Simulation summary

formula & system & theory & remark & result \\
\hline
Si$_{0.5}$Ge$_{0.5}$(100)-(2×1), with one H on each dimer atom & etch step H(g) → H (on its neighbour Ge), with the surface's Ge-Ge parted (the first reaction of H• near the Si-Ge back bond of (*Ge)(*Si)SiH2; once the site has reacted with 1 H2), at a site where one Ge atom starts bonded to Si at 2.39, Ge at 2.43, Ge at 2.44, Ge at 2.45 Å, 1.22 nm² cell & RPBE//r2SCAN+rVV10 & not checked against measurements; one random arrangement of the alloy & energy of the product relative to the separated reactants -0.82 eV \\
the reaction CH2C(C)CH2* → CH2C(C)CH* + H* on Ru(10-11) & - & RPBE//rev-vdW-DF2 & not checked against measurements & reaction energy for separately adsorbed reactants and products 0.01 eV \\
(2×1)-reconstructed Si(100) carrying one Br on every dimer atom & etch step (*Si)SiBr3 + *Si-Br → *Si-*Si + SiBr4(g), where the two that stay were already bonded before the step (SiBr4 leaving, with a neighbour's Br; once the site has reacted with 2 HBr), 1.18 nm² supercell & rev-vdW-DF2//r2SCAN+rVV10 & not checked against measurements; includes the strain of a crowded layer & ΔE to separated products, best site found 0.26 eV; reaction energy with the products still adsorbed -0.14 eV \\
*CH$_2$N → *HCN + *H on Mo$_5$Si$_3$(110) (Si-terminated) & - & RPBE//rev-vdW-DF2 & not checked against measurements & reaction energy for separately adsorbed reactants and products 0.45 eV \\